Q: What does r2SCAN give for AlAgPtCo (F4̄3m, #216) (remark: doubtful)?
A: The energy of formation is -0.24 eV per atom.